DFT results

Formula, Space group, Case, Functional, Quadrupole coupling eQVzz/h of ⁷⁵As [MHz], Field-gradient asymmetry η, Net spin on the atom (in its Voronoi cell) [electrons], Net s spin on the atom (in its PAW sphere) [electrons], Net p spin on the atom (in its PAW sphere) [electrons], Net d spin on the atom (in its PAW sphere) [electrons]
zinc-blende GaAs, F-43m, "interstitial Fe, charge +1, spin 3/2, about C3v symmetry, nucleus: As with 4 Ga at 2.47 to 2.49 Å and 1 Fe at 2.88 Å, 2.88 Å from the atom with the most spin, mean of 3 alike", HSE06, 31.1, 0.14, -0.010, 0.003, -0.007, 0.001